| formula | space group | method | calculated energy band gap [eV] |
|---|---|---|---|
| SrPSe3 | P21/c | vdW-DF3-opt1 | 2.1 |